{"compound": "Co₂Pt₇", "space_group": "P-31m", "method": "hybrid DFT (HSE06)", "net spin moment [Bohr magnetons per atom]": 0.81}
{"compound": "Fe₇Cu", "space_group": "Fm-3m", "method": "DFT (r2SCAN)", "net spin moment [Bohr magnetons per atom]": 2.42}
{"compound": "Zr₄VCrN₆", "space_group": "C2/m", "method": "DFT (r2SCAN)", "net spin moment [Bohr magnetons per atom]": 0.20}
{"compound": "VFeCoNi", "space_group": "Pmmm", "system": "on the lattice of VFeCoAg", "method": "MVS", "remark": "doubtful", "net spin moment [Bohr magnetons per atom]": 0.47}